formula  space group  case  theory  remark  result
MoSeTe  P63mc  sheet, 4 layers  DFT (LDA)  doubtful  valence band maximum below the vacuum level 5.52 eV
CoCuAl2  P4/mmm  neutral Cu-on-Co antisite, 32-atom cell  DFT (r2SCAN)  doubtful  cell spin magnetic moment 4.507 μB